First-principles data

r2SCAN gives Ba2GaO6Ta (space group Fm-3m) a magnetic moment of 0.00 μB/atom.
r2SCAN gives CuScTeS (space group P21/m) a magnetic moment of 0.00 μB/atom.
r2SCAN predicts that CaCdZn4 (space group P-6m2) has a magnetic moment of 0.00 μB/atom.
HSE06 gives Ca2CdSb2 (space group Cmc21) a magnetic moment of 0.00 μB/atom.
r2SCAN gives La(CN2)Cl (space group P21/m) a magnetic moment of 0.00 μB/atom.
r2SCAN+rVV10 gives CaInN (space group P4/nmm) a magnetic moment of 0.00 μB/atom.
r2SCAN predicts that chalcopyrite P2SnZn has a magnetic moment of 0.00 μB/atom.
r2SCAN+rVV10 predicts that CuScTe2 (space group P3m1) has a magnetic moment of 0.00 μB/atom.
r2SCAN gives AsCa2Ni (space group Amm2) a magnetic moment of 0.10 μB/atom.
HSE06+D3 predicts that BrCuSeZn (space group Pmmn) has a magnetic moment of 0.00 μB/atom.
r2SCAN+rVV10 predicts that O3Sb2 (space group P21) has a magnetic moment of 0.00 μB/atom.
PBEsol gives ordered Cs0.5Li0.5Cl (space group C2/c) a magnetic moment of 0.00 μB/atom.
r2SCAN+rVV10 gives S4ScTa (space group P2/m) a magnetic moment of 0.00 μB/atom.
r2SCAN gives NbGaGe (space group Fdd2) a magnetic moment of 0.00 μB/atom.
r2SCAN+rVV10 predicts that Ge3MgTe4 (space group R3m) has a magnetic moment of 0.00 μB/atom.
r2SCAN+rVV10 gives CsInTe2 (space group C2/c) a magnetic moment of 0.00 μB/atom.